Computed values

Q: What does r2SCAN+rVV10 give for PbMgSe2 in R3m?
A: The frequency of the lowest Γ-point optical mode (negative values denote imaginary frequencies) is 36.45 cm^-1.

Task: estimate the SevenNet-l3i5 (machine-learned potential) result for indium gallium nitride (In$_2$Ga$_3$N$_5$) in I$\bar{4}$m2, #119.
Answer: frequency of the lowest Γ-point optical mode (negative values denote imaginary frequencies) 85.84 cm^-1